Calculations on ordered Ba₂MgSb₁.₅As₀.₅ in Cm with r²SCAN (remark: doubtful) yield a mean electronic relative permittivity of 8.541 and a long-wavelength refractive index (mean over directions) of 2.923.
Calculations on CsAlS2 in Ama2 with r²SCAN yield a mean electronic relative permittivity of 2.995 and a long-wavelength refractive index (mean over directions) of 1.731.
With SOGGA11, we obtain for ordered LiAl₀.₅In₀.₅Se₂ in I-4 a mean electronic relative permittivity of 4.854, a long-wavelength refractive index (mean over directions) of 2.203 and a birefringence (extraordinary less ordinary index) of 0.057.
With PBEsol, we obtain for TiAuIn intermetallic in F-43m (remark: doubtful) a mean electronic relative permittivity of 27.01 and a long-wavelength refractive index (mean over directions) of 5.197.
Calculations on the yttrium copper selenide YCuSe₂ in P2/m with PBEsol (remark: doubtful) yield a mean electronic relative permittivity of 10.53, a mean lattice thermal conductivity at 300 K of 2.890 W/(m K), a mean lattice thermal conductivity at 300 K with a single isotope of each element of 2.907 W/(m K) and a long-wavelength refractive index (mean over directions) of 3.245.
With r²SCAN, we obtain for ordered ZnS₀.₅Se₀.₅ in P-4m2 (+2.4% biaxial strain in the (001) plane) a mean electronic relative permittivity of 5.947, a long-wavelength refractive index (mean over directions) of 2.439 and a birefringence (extraordinary less ordinary index) of -0.045.
Calculations on Mg2ZnO3 in Cc with r2SCAN+D4 yield a mean electronic relative permittivity of 3.213 and a long-wavelength refractive index (mean over directions) of 1.793.
With PBEsol, we obtain for Mg₄OTe₃ in R3m (remark: doubtful) a mean electronic relative permittivity of 5.838 and a long-wavelength refractive index (mean over directions) of 2.416.
Calculations on SnSi₂O₆ in C2 with PBEsol yield a mean electronic relative permittivity of 2.845 and a long-wavelength refractive index (mean over directions) of 1.687.
With PBEsol, we obtain for Cs2Ba2AsSb in P4mm (remark: doubtful) a mean electronic relative permittivity of 7.019 and a long-wavelength refractive index (mean over directions) of 2.649.
With r2SCAN+D4, we obtain for Fr₂Cs₃HBr₄ in Cm a mean electronic relative permittivity of 2.570 and a long-wavelength refractive index (mean over directions) of 1.603.
Calculations on the barium calcium fluoride Ba₂CaF₆ in Immm with PBEsol yield a mean electronic relative permittivity of 2.410 and a long-wavelength refractive index (mean over directions) of 1.553.
With r²SCAN, we obtain for RbScC2S5O in P1 a mean electronic relative permittivity of 4.688 and a long-wavelength refractive index (mean over directions) of 2.165.
Calculations on ordered AlP₀.₅As₀.₅ in R-3m with PBEsol (remark: doubtful) yield a mean electronic relative permittivity of 13.53, a mean lattice thermal conductivity at 300 K of 31.66 W/(m K), a lattice thermal conductivity across the c axis at 300 K of 37.60 W/(m K), a lattice thermal conductivity along the c axis at 300 K of 19.78 W/(m K), a mean lattice thermal conductivity at 300 K with a single isotope of each element of 31.66 W/(m K) and a long-wavelength refractive index (mean over directions) of 3.679.
With PBEsol, we obtain for BiGaO3 in Pcca (+2.4% uniaxial strain along [001]) a mean electronic relative permittivity of 5.274 and a long-wavelength refractive index (mean over directions) of 2.296.
Calculations on LiGaSeS in I2₁2₁2₁ with r2SCAN+D4 yield a mean electronic relative permittivity of 4.989 and a long-wavelength refractive index (mean over directions) of 2.234.
Calculations on SnC in P3m1 (+0.8% biaxial strain in the (0001) plane) with r²SCAN (remark: doubtful) yield a mean electronic relative permittivity of 9.555 and a long-wavelength refractive index (mean over directions) of 3.091.
With PBEsol, we obtain for BaZnOPo in P6₃mc (remark: doubtful: two programs disagree under PBEsol) a mean electronic relative permittivity of 7.692 and a long-wavelength refractive index (mean over directions) of 2.773.
With HLE16, we obtain for Li₃Y₂ScS₃Te₃ in P31m a mean electronic relative permittivity of 5.643 and a long-wavelength refractive index (mean over directions) of 2.375.
With PBEsol, we obtain for the lanthanum lutetium sulfide LaLuS₃ in Cmcm (remark: doubtful) a mean electronic relative permittivity of 7.792 and a long-wavelength refractive index (mean over directions) of 2.791.
With r2SCAN+D3(BJ)-ATM, we obtain for Na₂ThBr₃Cl₃ in P31m a mean electronic relative permittivity of 2.819, a long-wavelength refractive index (mean over directions) of 1.679 and a birefringence (extraordinary less ordinary index) of -0.059.
Calculations on spinel cadmium indium oxide with r2SCAN+D3(BJ)-ATM yield a mean electronic relative permittivity of 4.376, a long-wavelength refractive index (mean over directions) of 2.092 and a birefringence (extraordinary less ordinary index) of 0.000.
Calculations on NaBa2AgBr6 in R3 with r2SCAN+D3(BJ)-ATM yield a mean electronic relative permittivity of 3.126, a long-wavelength refractive index (mean over directions) of 1.768 and a birefringence (extraordinary less ordinary index) of -0.022.
Calculations on BaBTe₃ in P1 with r²SCAN (remark: doubtful) yield a mean electronic relative permittivity of 6.444 and a long-wavelength refractive index (mean over directions) of 2.538.
Calculations on the sodium lithium bismuth bromide NaLi₂BiBr₆ in R-3 (+2.25% biaxial strain in the (0001) plane) with AM05 yield a mean electronic relative permittivity of 3.686, a long-wavelength refractive index (mean over directions) of 1.920 and a birefringence (extraordinary less ordinary index) of -0.189.
With PBEsol+D3(BJ), we obtain for zinc-blende CdS in F-43m (+6.75% shear strain between [001] and [110]) (remark: doubtful) a mean electronic relative permittivity of 6.473 and a long-wavelength refractive index (mean over directions) of 2.544. When unstrained CdS (hawleyite, F-43m) is measured, the refractive index is 2.5 (at 589 nm). When unstrained CdS (zincblende, F-43m) is measured, the electronic permittivity is 5.27.
Calculations on SnPbHgO₂Cl₂ in Cm with r²SCAN yield a mean electronic relative permittivity of 4.914 and a long-wavelength refractive index (mean over directions) of 2.217.
Calculations on ordered Al₀.₆Ga₀.₄Sb₀.₄As₀.₆ in Cm with r²SCAN yield a mean electronic relative permittivity of 10.45 and a long-wavelength refractive index (mean over directions) of 3.233.
Calculations on Fr2AgInCl6 in Fm-3m with PBEsol (remark: doubtful) yield a mean electronic relative permittivity of 4.102 and a long-wavelength refractive index (mean over directions) of 2.025.
With EV93, we obtain for ordered Sc₀.₄In₀.₂Al₀.₄N in R3m a mean electronic relative permittivity of 8.054, a long-wavelength refractive index (mean over directions) of 2.838 and a birefringence (extraordinary less ordinary index) of -0.059.
Calculations on KRb3BrCl3F4 in Amm2 with PBEsol yield a mean electronic relative permittivity of 2.704 and a long-wavelength refractive index (mean over directions) of 1.644.
With LDA, we obtain for Cs₂CaH₂F₂ in I4/mmm (at 4 GPa) a mean electronic relative permittivity of 3.093, a long-wavelength refractive index (mean over directions) of 1.759 and a birefringence (extraordinary less ordinary index) of -0.017.